{"compound": "MgCr₂O₇", "space_group": "#4", "method": "r²SCAN shifted to the HSE06 gap", "index of refraction at 589 nm approximately perpendicular to the bc-plane": 2.12, "refractive index (589 nm, 6° from c)": 2.13, "refractive index along the b axis at 589 nm": 2.17}
{"compound": "Cu₂FeGeTe₄", "space_group": "#121", "method": "r²SCAN+rVV10 shifted to the HSE06 gap", "index of refraction at 589 nm for light polarized perpendicular to the c-axis": 3.47, "index of refraction for c-polarized light (589 nm)": 3.64}
{"compound": "CrTiF₆", "space_group": "#139", "method": "r²SCAN+U shifted to the HSE06 gap", "index of refraction at 589 nm for light polarized perpendicular to the c-axis": 1.71, "index of refraction for c-polarized light (589 nm)": 1.73}
{"compound": "Li₄SrAs₂", "space_group": "#166", "method": "r²SCAN shifted to the HSE06 gap", "index of refraction at 589 nm for light polarized perpendicular to the c-axis": 3.05, "index of refraction for c-polarized light (589 nm)": 3.35}
{"compound": "Cu₅PSe₄Cl₂", "space_group": "#38", "method": "r²SCAN shifted to the HSE06 gap", "n (E ∥ a, λ = 589 nm)": 3.52, "refractive index along the b axis at 589 nm": 3.64, "index of refraction for c-polarized light (589 nm)": 3.43}
{"compound": "Tl₂Ag₂SnTe₄", "space_group": "#42", "method": "r²SCAN+rVV10 shifted to the HSE06 gap", "n (E ∥ a, λ = 589 nm)": 3.83, "refractive index along the b axis at 589 nm": 3.70, "index of refraction for c-polarized light (589 nm)": 4.83}
{"compound": "BaHf(AsO₄)₂", "space_group": "#147", "method": "r²SCAN shifted to the HSE06 gap", "index of refraction at 589 nm for light polarized perpendicular to the c-axis": 1.76, "index of refraction for c-polarized light (589 nm)": 1.78}
{"compound": "NaLiUCl₆", "space_group": "#163", "method": "r²SCAN+U shifted to the HSE06 gap", "index of refraction at 589 nm for light polarized perpendicular to the c-axis": 1.76, "index of refraction for c-polarized light (589 nm)": 1.73}
{"compound": "MgMnFeO₄", "space_group": "#91", "method": "r²SCAN+U shifted to the HSE06 gap", "index of refraction at 589 nm for light polarized perpendicular to the c-axis": 2.20, "index of refraction for c-polarized light (589 nm)": 1.98}
{"compound": "KC₆OF₅·2H₂O", "space_group": "#15", "method": "r²SCAN+rVV10 shifted to the HSE06 gap", "real part of the refractive index at 589 nm with the electric field 66° off the a axis": 1.43, "refractive index (589 nm, 23° from c)": 1.70, "refractive index along the b axis at 589 nm": 1.77}
{"compound": "Sr2Bi2O2Se3", "space_group": "C2/m", "method": "r²SCAN shifted to the HSE06 gap + spin-orbit coupling", "refractive index (589 nm, 4° from c)": 2.53, "refractive index along the b axis at 589 nm": 4.46, "index of refraction at 589 nm approximately perpendicular to the bc-plane": 4.46}
{"compound": "Cs3PaCl8", "space_group": "I-42m", "method": "r²SCAN+rVV10 shifted to the HSE06 gap", "index of refraction at 589 nm for light polarized perpendicular to the c-axis": 1.82, "index of refraction for c-polarized light (589 nm)": 1.87}
{"compound": "AuAlS₂", "space_group": "#67", "method": "r²SCAN+rVV10 shifted to the HSE06 gap", "n (E ∥ a, λ = 589 nm)": 2.47, "refractive index along the b axis at 589 nm": 2.79, "index of refraction for c-polarized light (589 nm)": 2.30}
{"compound": "Rb₂TlZrOF₅", "space_group": "#107", "method": "r²SCAN shifted to the HSE06 gap", "index of refraction at 589 nm for light polarized perpendicular to the c-axis": 1.60, "index of refraction for c-polarized light (589 nm)": 1.72}
{"compound": "C₁₁H₁₄O₅", "space_group": "#4", "method": "r²SCAN+rVV10 shifted to the HSE06 gap", "real part of the refractive index at 589 nm with the electric field 21° off the a axis": 1.58, "refractive index along the b axis at 589 nm": 1.73, "refractive index (589 nm, 10° from c)": 1.83}
{"compound": "Cs₂HfSeS₂", "space_group": "#63", "method": "r²SCAN+rVV10 shifted to the HSE06 gap", "n (E ∥ a, λ = 589 nm)": 2.15, "refractive index along the b axis at 589 nm": 2.22, "index of refraction for c-polarized light (589 nm)": 2.35}
{"compound": "InNpSnCl6", "space_group": "P-31c", "method": "r²SCAN+rVV10 shifted to the HSE06 gap", "index of refraction at 589 nm for light polarized perpendicular to the c-axis": 1.95, "index of refraction for c-polarized light (589 nm)": 1.89}
{"compound": "Rb₂ZnCrS₄", "space_group": "#70", "method": "r²SCAN+rVV10 shifted to the HSE06 gap", "n (E ∥ a, λ = 589 nm)": 2.45, "refractive index along the b axis at 589 nm": 2.32, "index of refraction for c-polarized light (589 nm)": 2.28}
{"compound": "RbAcSeS", "space_group": "R3m", "method": "r²SCAN+rVV10 shifted to the HSE06 gap", "index of refraction at 589 nm for light polarized perpendicular to the c-axis": 2.23, "index of refraction for c-polarized light (589 nm)": 2.14}
{"compound": "MgTa₂Co₃Sb₃", "space_group": "#9", "method": "r²SCAN shifted to the HSE06 gap", "refractive index (589 nm, 16° from c)": 5.39, "refractive index along the b axis at 589 nm": 5.45, "real part of the refractive index at 589 nm with the electric field 36° off the a axis": 5.53}
{"compound": "C₁₀H₇Br₅O₂", "space_group": "#9", "method": "r²SCAN+rVV10 shifted to the HSE06 gap", "real part of the refractive index at 589 nm with the electric field 28° off the a axis": 1.70, "refractive index along the b axis at 589 nm": 1.95, "refractive index (589 nm, 29° from c)": 1.97}
{"compound": "Tb3CuSnSe7", "space_group": "P63", "method": "r²SCAN shifted to the HSE06 gap", "index of refraction at 589 nm for light polarized perpendicular to the c-axis": 3.23, "index of refraction for c-polarized light (589 nm)": 3.14}
{"compound": "Ag₂InF₅", "space_group": "#62", "method": "r²SCAN shifted to the HSE06 gap", "n (E ∥ a, λ = 589 nm)": 1.69, "refractive index along the b axis at 589 nm": 1.70, "index of refraction for c-polarized light (589 nm)": 1.70}
{"compound": "CrPSe₂S₂", "space_group": "#12", "method": "r²SCAN+rVV10 shifted to the HSE06 gap", "refractive index (589 nm, 4° from c)": 2.88, "refractive index along the b axis at 589 nm": 3.46, "index of refraction at 589 nm approximately perpendicular to the bc-plane": 3.66}
{"compound": "Na2NpSe3", "space_group": "C2/m", "method": "r²SCAN+rVV10 shifted to the HSE06 gap", "RI (λ = 589 nm, ⊥ ab plane)": 2.43, "refractive index at 589 nm for light polarized at 16° to b": 2.65, "real part of the refractive index at 589 nm with the electric field 16° off the a axis": 2.70}
{"compound": "tetragonal BaTiO3", "space_group": "P4mm", "method": "r²SCAN shifted to the HSE06 gap", "index of refraction at 589 nm for light polarized perpendicular to the c-axis": 2.34, "index of refraction for c-polarized light (589 nm)": 2.26, "measured": "refractive index = 2.4 (single crystal, at 633 nm, in the basal plane), refractive index = 2.4 (at 500 nm, along c)"}
{"compound": "NaMgPSO3·9H2O", "space_group": "P21", "method": "r²SCAN+rVV10 shifted to the HSE06 gap", "real part of the refractive index at 589 nm with the electric field 19° off the a axis": 1.54, "refractive index (589 nm, 39° from c)": 1.55, "refractive index along the b axis at 589 nm": 1.57}
{"compound": "C12H11NO2", "space_group": "P-1", "method": "r²SCAN+rVV10 shifted to the HSE06 gap", "real part of the refractive index at 589 nm with the electric field 21° off the a axis": 1.54, "index of refraction at 589 nm for polarization perpendicular to the ac-plane": 1.91, "refractive index (589 nm, 27° from c)": 2.23}
{"compound": "Ba₂SrCaS₄", "space_group": "#10", "method": "r²SCAN+rVV10 shifted to the HSE06 gap", "refractive index along the b axis at 589 nm": 2.21, "n (E ∥ a, λ = 589 nm)": 2.21, "RI (λ = 589 nm, ⊥ ab plane)": 2.22}
{"compound": "Rb₂AgI₃", "space_group": "#62", "method": "r²SCAN+rVV10 shifted to the HSE06 gap", "n (E ∥ a, λ = 589 nm)": 1.93, "refractive index along the b axis at 589 nm": 1.95, "index of refraction for c-polarized light (589 nm)": 1.93}
{"compound": "CaYb2O4", "space_group": "Pnma", "method": "r²SCAN shifted to the HSE06 gap", "n (E ∥ a, λ = 589 nm)": 1.86, "refractive index along the b axis at 589 nm": 1.89, "index of refraction for c-polarized light (589 nm)": 1.89}
{"compound": "Cs₂CdFe₃F₁₂", "space_group": "#12", "method": "r²SCAN+U shifted to the HSE06 gap", "refractive index (589 nm, nearly ⊥ ab plane)": 1.56, "refractive index at 589 nm for light polarized at 7° to b": 1.57, "real part of the refractive index at 589 nm with the electric field 6° off the a axis": 1.62}